Calculated properties

amorphous ternary oxide containing indium and gallium in a mole ratio of 1 to 5, O atom (bonded to 1 In and 2 Ga at 1.85 to 2.20 Å), no defects, quench #7 by r2SCAN meta-GGA (remark: such values missed their lab check; a learned potential made the glass) -> quadrupole coupling C_Q of ¹⁷O 4.56 MHz, field-gradient asymmetry η 0.74